Computed values

A Ga atom (neighbours O at 1.82, 1.85 and 1.93 Å; H at 1.55 Å; nearest metal In at 3.00 Å; 1.55 Å from the defect) at an O vacancy holding two H (charge 0; as two H on metals; the missing O was bonded to 2 Ga and 1 Zn; nearest metals Ga at 1.9 Å, Zn at 2.1 Å, Ga at 2.2 Å, In at 3.4 Å and Ga at 3.7 Å) in amorphous InGaZnO4 of low density (5.24 g/cm³) was studied in r²SCAN ΔSCF (remark: not checked against measurements; a learned potential made the glass), where its Ga 2p core-level binding energy shift relative to the Ga average in the defect-free film equals 0.26 eV.
Within RPA+rSE@PBEsol//r²SCAN+rVV10, InMe3 adsorbed on amorphous SiO2 with 4.1 OH per nm² (coverage 0.69 per nm², intact) (remark: not checked against measurements; one small patch, and a learned potential made the glass; the surface is metastable, as it has a lower form) is found to have an adsorption energy E_ads (negative = exothermic) of -0.76 eV.